Calculated properties

La4AlGa3O12 (P-1) was studied in HSE, where its conduction-band effective mass equals 0.61 m0.
Within DFT-LDA, a 2D sheet of ScInS₃ (Cmc2₁, orthorhombic) (1L) is found to have a conduction-band effective mass of 0.48 m0.
Within rev-vdW-DF2, Mg4Ac4Ge4I3Br (Pm) (remark: doubtful) is found to have a conduction-band effective mass of 0.52 m0.
Within r²SCAN, Ca₂Mg₂SiGe (Imma, orthorhombic) (remark: doubtful: the gap is so narrow that the bands may be inverted) is found to have a conduction-band effective mass of 0.26 m0.